formula & symmetry & case & functional & remark & result \\
\hline
1T-SiTe₂ & #164 & +2% [11-20] uniaxial strain & optB88-vdW & - & density of states within about 0.2 eV of the Fermi level 0.488 states/eV per atom; mean Fermi velocity 4.390 10⁵ m/s; energy relative to the unstrained cell 1.625 meV/atom; uniaxial stress, positive in tension 0.877 GPa \\
Ta2NiIrPt2Zn2 & C222 & +1.6% biaxial strain in the (001) plane, other dimensions held & DFT (r2SCAN) & - & density of states within about 0.2 eV of the Fermi level 0.604 states/eV per atom; energy relative to the unstrained cell 12.52 meV/atom; mean in-plane stress, positive in tension 8.196 GPa \\
tetragonal PdNbGe & #139 & - & r2SCAN+rVV10 & - & density of states within about 0.2 eV of the Fermi level 0.502 states/eV per atom \\
tetragonal IrTaHf₂ & #123 & - & optB88-vdW & - & density of states within about 0.2 eV of the Fermi level 0.881 states/eV per atom; mean Fermi velocity 3.794 10⁵ m/s \\
orthorhombic SnCu₂Ag & #40 & - & SCAN & - & density of states within about 0.2 eV of the Fermi level 0.255 states/eV per atom \\
SrMgRh2N2 & P4/mmm & - & WC & - & density of states within about 0.2 eV of the Fermi level 0.489 states/eV per atom \\
Sr2BaGa & P4mm & - & DFT (r2SCAN) & - & density of states within about 0.2 eV of the Fermi level 0.750 states/eV per atom; mean Fermi velocity 3.287 10⁵ m/s \\
orthorhombic WTa₂CO₂ & #38 & at the lattice parameters of Ta₂WCN₂ & DFT (r2SCAN) & - & density of states within about 0.2 eV of the Fermi level 0.520 states/eV per atom; Drude plasma energy (mean over directions) 3.863 eV; resistivity times mean free path, ρλ (mean over directions) 12.97 10⁻¹⁶ Ω m² \\
orthorhombic VMo₂ZrSi₄ & #25 & - & hybrid DFT (HSE06) & - & density of states within about 0.2 eV of the Fermi level 0.436 states/eV per atom \\
orthorhombic ZnPtTi & #63 & at the lattice parameters of HfPtZn & DFT-PBEsol & - & density of states within about 0.2 eV of the Fermi level 0.660 states/eV per atom; Drude plasma energy (mean over directions) 3.364 eV; resistivity times mean free path, ρλ (mean over directions) 15.19 10⁻¹⁶ Ω m² \\
tetragonal PtRh₂Nb₃ & #123 & - & OFR2 & - & density of states within about 0.2 eV of the Fermi level 0.838 states/eV per atom \\
hexagonal InVTiC & #186 & - & DFT-PBEsol & - & density of states within about 0.2 eV of the Fermi level 0.610 states/eV per atom; shear modulus (Hill average) 95.30 GPa; Young's modulus (Hill average) 233.4 GPa; elastic constant C11 254.0 GPa; elastic constant C12 49.56 GPa; elastic constant C13 102.8 GPa \\
hexagonal FeVSb & #194 & -1.5% [1-100] uniaxial strain & HISS & - & density of states within about 0.2 eV of the Fermi level 0.396 states/eV per atom \\
AuCu2Zn & Pmmm & - & r2SCAN+rVV10 & doubtful: the average over energy may be far from the value at the Fermi level itself, and can even change the other way & density of states within about 0.2 eV of the Fermi level 0.279 states/eV per atom \\
tetragonal AlPt₂MgSr & #119 & - & DFT (LDA) & - & density of states within about 0.2 eV of the Fermi level 0.405 states/eV per atom \\
trigonal GaIn₂As₂Sb & #156 & +0.8% [0001] uniaxial strain & optB86b-vdW & - & density of states within about 0.2 eV of the Fermi level 0.075 states/eV per atom \\
ZrHfMo & P3m1 & - & WC & - & density of states within about 0.2 eV of the Fermi level 1.006 states/eV per atom \\
cubic WVNbTi & #216 & (001) biaxial strain, ε_∥ = +1.5%, ε_⊥ = 0 & hybrid DFT (HSE06) & - & density of states within about 0.2 eV of the Fermi level 1.333 states/eV per atom; mean Fermi velocity 4.432 10⁵ m/s; energy relative to the unstrained cell 8.983 meV/atom; mean in-plane stress, positive in tension 5.925 GPa \\
tetragonal ordered Hf₀.₂₅Ti₀.₇₅Zn & #139 & - & DFT-PBEsol & - & density of states within about 0.2 eV of the Fermi level 0.983 states/eV per atom \\
L12 TaRh3 & Pm-3m & -3.6% uniaxial strain along [110] & mTASK & - & density of states within about 0.2 eV of the Fermi level 0.444 states/eV per atom; mean Fermi velocity 6.107 10⁵ m/s \\
tetragonal AuAgIr₂Lu₄C₂ & #139 & sheared by +2.25% between the [100] and [001] axes & r2SCAN+SOC & - & density of states within about 0.2 eV of the Fermi level 0.247 states/eV per atom \\
NiAs-type NbS & - & +2% [1-100] uniaxial strain & mBEEF & - & density of states within about 0.2 eV of the Fermi level 0.624 states/eV per atom; mean Fermi velocity 5.580 10⁵ m/s; energy relative to the unstrained cell 2.869 meV/atom; uniaxial stress, positive in tension 3.613 GPa \\
cubic AuPt₆As & #225 & at the lattice parameters of Pt₆AuSb & WC & - & density of states within about 0.2 eV of the Fermi level 1.007 states/eV per atom \\
tetragonal SnNi₂ & #129 & - & DFT (r2SCAN) & - & density of states within about 0.2 eV of the Fermi level 0.525 states/eV per atom \\